Simulation summary

| compound | case | method | remark | barrier to migrate 10 Å from its lowest site [eV] |
|---|---|---|---|---|
| Ca_i in amorphous In₂O₃ | charge +2, mean over cells | PBEsol on r2SCAN geometries | not checked against measurements; a learned potential made the glass | 2.53 |
| an extra Ga atom in amorphous SiO2 with one OH group to six Si | charge +1, mean over cells | HSE06 on r2SCAN geometries | not checked against measurements; the glass is a bond-switching model; a lower path may be missing | 1.14 |
| Ge interstitial in hydrogenated amorphous silicon (a-Si:H, 10 at.% H) | charge 0, mean over cells | r²SCAN | not checked against measurements; a learned potential made the glass; a saddle is unconfirmed; an electronic state is unsure; may be too low, as a lower state was found | 2.48 |
| Ni_i in amorphous Y₂O₃ | charge +1, mean over cells | DD-PBE0 on r2SCAN geometries | not checked against measurements; a learned potential made the glass; a lower path may be missing | 2.44 |
| Mo_i in amorphous CaMgSi₂O₆ | charge +3, mean over cells | DD-PBE0 on r2SCAN geometries | not checked against measurements; a learned potential made the glass; a lower path may be missing | 4.52 |
| an extra Rh atom in amorphous Al2SiO5 | charge +1, mean over cells | DD-PBE0 on r2SCAN geometries | not checked against measurements; a learned potential made the glass; an electronic state is unsure | 1.57 |
| Mg_i in amorphous Nb₂O₅ | charge +2, mean over cells | r²SCAN | not checked against measurements; a learned potential made the glass | 1.63 |
| Rh_i in amorphous Si₂N₂O | charge 0, mean over cells | HSE06 on r2SCAN geometries | not checked against measurements; a learned potential made the glass; the guest binds to a flaw of the glass in some cells; a lower path may be missing | 2.35 |
| Ir_i in amorphous CaMgSi₂O₆ | charge +1, mean over cells | r²SCAN | not checked against measurements; a learned potential made the glass | 3.10 |
| an extra Rh atom in amorphous LaAlO3 | charge 0, mean over cells | PBEsol on r2SCAN geometries | not checked against measurements; a learned potential made the glass | 1.56 |
| Zn_i in amorphous HfO₂ | charge +2, mean over cells | r²SCAN | not checked against measurements; a learned potential made the glass | 2.57 |
| an extra La atom in amorphous MgAl2O4 | charge +3, mean over cells | HSE06 on r2SCAN geometries | not checked against measurements; a learned potential made the glass; a lower path may be missing | 4.30 |